HSE06//r2SCAN+rVV10 predicts that the removal of one surface atom as SiF(g) on initially clean Si(100)-p(2×2) with buckled dimers after adsorption of 3.4 F atoms per nm² (lateral cell area of 1.18 nm²) (remark: not checked against measurements; an upper bound) has a removal energy (at the easiest site found, with any ligands taken from the surface) of 6.00 eV.